Calculated properties

Q: What does r²SCAN + T-matrix and Boltzmann transport give for Gd_Si in 3C-carborundum (F-43m, no. 216) ([defect] = 1×10²⁰ cm⁻³, q = -1, ignoring scattering from mobile carriers) (remark: this method missed its lab check on dopants that give free carriers; the defect's scattering is probably a little low)?
A: The κ_lat at 300 K with boundary scattering (L = 20 nm) is 30.2 W m⁻¹ K⁻¹, the κ_lat at 300 K with boundary scattering (L = 100 nm) is 65.0 W m⁻¹ K⁻¹ and the κ_lat at 300 K with boundary scattering (L = 1000 nm) is 97.4 W m⁻¹ K⁻¹.